CuIn₅S₈ thiospinel was studied in DFT (PBE) (remark: doubtful: it includes the strain energy of another functional's geometry), where its formation energy equals -0.53 eV/atom. Li₄HgGeO₄ (C2/m, #12) (under 3 GPa) was studied in SevenNet-0 (machine-learned potential), where its volume equals 10.8 Å³/atom.